At the HSE06 level, Fe2 Ge3 La2 Si1 in P1 (remark: doubtful: it includes the strain energy of another functional's geometry) shows an E − E(Pm ordering) of 35.53 meV per atom. At the r²SCAN-L level, Ge2 Ir1 Ni2 Ti1 in P4mm shows an average DOS within approximately ±0.2 eV of the Fermi level of 1.048 states/eV per atom.